Simulation summary

PBEsol ΔSCF on r2SCAN+rVV10 geometries predicts that a C atom (in a molecule with no bond to the surface; bonded to H and 2 C; one of 5 alike) of intact adsorbed benzaldehyde on α-cristobalite SiO2(101) with 4.9 Q³ silanols/nm² (adsorption density 0.61 nm⁻²) (remark: its lab check passed, but had no case like this) has a core-level C 1s binding energy (from the vacuum level of the adsorbate-free surface, calibrated to one measured line) of 290.58 eV.
r2SCAN ΔSCF on r2SCAN+rVV10 geometries predicts that a C atom (bonded to 3 C and Ru; one of 3 alike) of intact adsorbed (2,4-dimethylpentadienyl)(ethylcyclopentadienyl)ruthenium on bare Ru(0001) slab (adsorption density 0.99 nm⁻²) (remark: its lab check passed, but had no case like this; partly dissociated, with a bond stretched by over 18%) has a core-level C 1s binding energy (from the Fermi level, calibrated to one measured line) of 284.80 eV.
r2SCAN ΔSCF on r2SCAN+rVV10 geometries gives a C atom (bonded to 3 H and C) of intact adsorbed EtSH on clean m-HfO2(001) (adsorption density 0.95 nm⁻²) (remark: its lab check passed, but had no case like this; the surface is metastable, as it has a lower form; at best metastable, as a reacted form is lower) a core-level C 1s binding energy (from the vacuum level of the adsorbate-free surface, calibrated to one measured line) of 290.74 eV.